DFT results

## gas-phase fragmentation of the AlCl2(NiPr2)⁻ anion to Cl⁻ and neutral AlCl(NiPr2)
ωB97M-V//ωB97X-D3(BJ) results
remark: not checked against measurements
energy of dissociation at 0 K: 2.20 eV

## the gas-phase dissociation POBr3⁻ → PBr3⁻ + O
ωB97M-V//ωB97X-D3(BJ) results
remark: not checked against measurements
energy of dissociation at 0 K: 5.67 eV